Simulation summary

MnPt8 (Immm, No. 71)
functional: r2SCAN
shortest Pt–Pt distance: 2.72 Å
dNN(Mn–Pt): 2.73 Å

W3NiP4 (Pm)
functional: r2SCAN
occupation n_5d per W atom: 5.2
centroid of the occupied W 5d PDOS (EF = 0): -3.46 eV
occupation n_3d per Ni atom: 8.8
centroid of the occupied Ni 3d PDOS (EF = 0): -2.44 eV
occupation n_3p per P atom: 3.5
centroid of the occupied P 3p PDOS (EF = 0): -4.94 eV

NaMn3O8 (C2/m, No. 12)
functional: r²SCAN+U
cell volume per atom: 12 A^3/atom

Ba11Bi10 (I4/mmm, No. 139)
functional: r²SCAN+rVV10
density of states at the Fermi level: 0.20 per eV per atom

Sc2CoNiC (P4/mmm)
functional: r2SCAN
magnetic moment per atom: 0.3 μ_B/atom

AgCu2Cl6 (P-1, No. 2)
functional: r²SCAN+rVV10
dNN(Cu–Cl): 2.27 Å
dNN(Ag–Cl): 2.48 Å

YPt2Al4 (Pnma, No. 62)
functional: r2SCAN
bulk modulus: 129 GPa

Ca4Rh (Cmce, No. 64)
functional: r²SCAN+rVV10
CIELAB lightness L*: 79
redness (a*): 3
color parameter b*: 7
C*: 8

MgHfCu2 (P4/mmm)
functional: r2SCAN
unsigned quadrupole coupling constant (QCC) of Hf: 527 MHz
highest zero-field quadrupole resonance frequency of the Hf nuclei: 113 MHz
electric field gradient Vzz at Cu: 0.45 ×10²¹ V/m²
Cu quadrupolar asymmetry parameter ηQ: 0.00
unsigned quadrupole coupling constant (QCC) of Cu: 2.37 MHz
highest zero-field quadrupole resonance frequency of the Cu nuclei: 1.19 MHz

Ag2InAl2 (P4/mbm, No. 127)
functional: r2SCAN
electric field gradient Vzz at Ag: 6.74 ×10²¹ V/m²
Ag quadrupolar asymmetry parameter ηQ: 0.33
electric field gradient Vzz at In: -15.0 ×10²¹ V/m²
In quadrupolar asymmetry parameter ηQ: 0.00
unsigned quadrupole coupling constant (QCC) of In: 279 MHz
highest zero-field quadrupole resonance frequency of the In nuclei: 46.5 MHz

Sc5HfAl6 (Immm, No. 71)
functional: r2SCAN
interband contribution to ε2 at 3 eV: 13
interband contribution to ε2 at 5 eV: 5.0

Zr5Ir2In4 (Pbam)
functional: r2SCAN
(ρλ)_max (worst transport axis): 111 ×10⁻¹⁶ Ω m²

CaMnRuO6 (P312, No. 149)
functional: r²SCAN+U
interband contribution to ε2 at 3 eV: 5.8
interband contribution to ε2 at 5 eV: 3.6

Pb(NH3)2Cl2 (C2/m)
functional: r²SCAN+rVV10 shifted to the HSE06 gap
threshold energy for direct absorption of 1 per micrometer: 4.58 eV
theoretical excess of the optical onset over the energy gap: 0.35 eV
threshold energy for direct absorption of 10 per micrometer: 5.29 eV
absorption coefficient at 589 nm from direct transitions: 0.00 per μm
ideal PCE at 0.5 μm absorber thickness (direct transitions only): 0.0 %

Ag2OF (Imma, No. 74)
functional: r2SCAN
occupation n_4d per Ag atom: 9.6
centroid of the occupied Ag 4d PDOS (EF = 0): -3.08 eV
occupation n_2p per O atom: 5.0
centroid of the occupied O 2p PDOS (EF = 0): -3.68 eV
occupation n_2p per F atom: 5.7
centroid of the occupied F 2p PDOS (EF = 0): -4.49 eV

Y2Ir2Zn (C2/c, No. 15)
functional: r2SCAN
(ρλ)_max (worst transport axis): 40.1 ×10⁻¹⁶ Ω m²

ZnSe3O9 (Cc, No. 9)
functional: r2SCAN
shear modulus μ: 8.0 GPa
Young's modulus E: 21.7 GPa
Poisson's ratio: 0.35
calculated density: 3.74 g/cm^3
K: 19.0 GPa
elastic anisotropy (universal index): 5.2

Y4GeSb2Se (P2/m)
functional: r²SCAN+rVV10
(ρλ)_max (worst transport axis): 79.5 ×10⁻¹⁶ Ω m²

ordered KBr0.5Cl0.5 (R-3m, No. 166)
functional: r²SCAN+rVV10
theoretical direct band gap: 5.19 eV

La2Ta2O7F2 (C2/m, No. 12)
functional: r²SCAN shifted to the HSE06 gap
long-wavelength index of refraction: 1.96
optical dielectric constant: 3.84
refractive index at 589 nm: 2.00
long-wavelength Δn: 0.062
optical birefringence at 589 nm: 0.072
Abbe number Vd: 35

Sr2Ir3AuSb4 (P-4m2, No. 115)
functional: r2SCAN
electric field gradient Vzz at Sr: -1.17 ×10²¹ V/m²
Sr quadrupolar asymmetry parameter ηQ: 0.16
unsigned quadrupole coupling constant (QCC) of Sr: 8.65 MHz
highest zero-field quadrupole resonance frequency of the Sr nuclei: 1.44 MHz

Li7TaO6 (R3, No. 146)
functional: r2SCAN
bandgap pressure coefficient αP: 13.3 meV/GPa
theoretical change in band gap per unit volumetric strain: -1.37 eV
theoretical slope of the minimum direct gap vs. ln(V/V0): -2.28 eV
K: 103 GPa

Mg4MnTa3N8 (R-3m)
functional: HSE06
theoretical VBM–CBM gap: 0.0 eV

Hf3ZnO (Cmcm)
functional: r2SCAN
remark: metallic, and in good metals electrons carry most of the heat
electronic heat conductivity λe at 300 K by the Wiedemann–Franz–Lorenz law: 16 W/(m K)
B/G: 1.81
longitudinal speed of sound: 4.70 km s⁻¹
transverse wave speed cT: 2.65 km s⁻¹
average speed of sound: 2.95 km s⁻¹
Debye temperature θD: 347 K
κph,min: 0.87 W/(m K)

Zr2InN (R-3m, No. 166)
functional: r2SCAN
interband contribution to ε2 at 3 eV: 13
interband contribution to ε2 at 5 eV: 7.1

Rb3SF (P4/mbm, No. 127)
functional: r²SCAN+rVV10
cell volume per atom: 29 A^3/atom

Mg3Rh2In2 (R-3m, No. 166)
functional: r2SCAN
electric field gradient Vzz at Rh: 1.82 ×10²¹ V/m²
Rh quadrupolar asymmetry parameter ηQ: 0.00
electric field gradient Vzz at In: 15.0 ×10²¹ V/m²
In quadrupolar asymmetry parameter ηQ: 0.00
unsigned quadrupole coupling constant (QCC) of In: 280 MHz
highest zero-field quadrupole resonance frequency of the In nuclei: 46.7 MHz

Sb3Te (Pmm2, No. 25)
functional: r²SCAN+rVV10
ΔHf: 0.0 eV atom⁻¹

ordered CsBr0.4Cl0.6 (C2/m, No. 12)
functional: r²SCAN+rVV10
mean Bader atomic volume of cesium: 40.1 Å³
mean Bader atomic volume of bromine: 48.6 Å³
mean Bader atomic volume of chlorine: 39.2 Å³

Zr2NbFe5B2 (P4/mbm)
functional: r2SCAN
Zr-4d N(EF) per eV per Zr atom: 0.16
Nb-4d N(EF) per eV per Nb atom: 0.16
Fe-3d N(EF) per eV per Fe atom: 0.49
B-2p N(EF) per eV per B atom: 0.092

Na3Ga(HPO4)(PO4)(OH) (C2/m)
functional: r2SCAN
average Na Bader charge: 0.89 e
average Ga Bader charge: 2.09 e
average H Bader charge: 0.63 e
average P Bader charge: 3.87 e
average O Bader charge: -1.53 e

Y2Ir5Ga4 (Fmmm, No. 69)
functional: r2SCAN
interband ε2 averaged over 800–2500 nm: 45